Computed values

Compound & Space group & Theory & Bulk modulus [GPa] \\
\hline
CdMgO$_3$Zn & Cm & SevenNet-0+D3(BJ) (machine-learned potential) & 116 \\